Calculations on intermetallic TiAu₂Zn (P4/mmm, No. 123) (on the lattice of TiAu2Al) with PBEsol yield a net magnetic moment μ of 0.20 μ_B/atom. Calculations on Ta3Nb (Cmcm) (+1.12% shear strain between [001] and [100]) with r2SCAN yield an electronic DOS in a window of about ±0.2 eV centered on the Fermi energy of 1.252 states/eV per atom, a strain energy of 0.474 meV per atom and a tangential stress of 0.769 GPa. Calculations on tetragonal SrSnO₃ (-3.6% uniaxial strain along [110]) with HSE06+BSE yield a spectral reflectance at 589 nm of 11.51 % and a refractive index n (λ = 589 nm) of 2.027. With WC, we obtain for CaBi₂O₆ (calcium bismuth oxide) (P3̄1m, No. 162) a volume of 15.0 Å³ per atom. Calculations on C₇H₆N₄Se (P1̄, No. 2) with HSE06+D3 yield a lattice parameter along the a axis of 3.938 Å, a unit-cell edge length b of 8.431 Å, a unit cell dimension c of 12.60 Å, a crystallographic density Dx of 1.826 g/cc and an average nearest-neighbor distance ⟨dNN⟩ of 1.232 Å. Calculations on PbSn₂Te₃ (lead tin telluride) (P3̄m1, No. 164) with HSEsol yield a computed band gap of 0.36 eV. Calculations on ScO2 (C2/m) (+1.2% biaxial strain in the (001) plane) with PBEsol yield a direction-averaged hole mass mh (harmonic mean) of 1.658 mₑ, a strain energy of 2.730 meV per atom and an average in-plane stress (σxx + σyy)/2 (tensile > 0) of 3.433 GPa. Calculations on Sr4As2ClBr (P-1) with HSE06 yield a computed band gap of 1.29 eV. Calculations on Ge2Mg2STe3 (P4/mmm) with PBEsol yield a volume of 24.1 Å³ per atom. With WC, we obtain for Ta2Zn (Fmmm) an electronic DOS in a window of about ±0.2 eV centered on the Fermi energy of 0.788 states/eV per atom and a Fermi velocity averaged over the Fermi surface of 4.545 10⁵ m/s. With PBEsol, we obtain for intermetallic MnNi₆Hg (P4/mmm, No. 123) a net magnetic moment μ of 0.70 μ_B/atom. Calculations on BaNiCu2 (R3m) (+2% biaxial strain in the (0001) plane) with r2SCAN yield a lattice parameter along the a axis of 4.285 Å, a unit cell dimension c of 15.99 Å, a crystallographic density Dx of 6.329 g/cc, an average nearest-neighbor distance ⟨dNN⟩ of 2.582 Å, a shortest Ba–neighbor distance in the first coordination shell of 2.874 Å and a largest Ba–ligand distance in the first coordination shell of 2.939 Å.